Calculations on CoGa₂Se₃ in P1̄ with r2SCAN+rVV10 yield a total magnetic moment per atom of 0.00 μ_B/atom.
With r2SCAN linear response, we obtain for CoO in Ama2 a magnon bandwidth from linear-response theory of 122 meV and a Néel temperature in the mean-field approximation (linear response) of 551 K.
Calculations on InAlNbSe₅ in P1̄ with r2SCAN+rVV10 yield an enthalpy of formation of -0.89 eV atom⁻¹.
Calculations on Au₂GeMoO₆ in P2₁/m with DFT (r2SCAN) yield a V/N of 15.6 Å³/atom.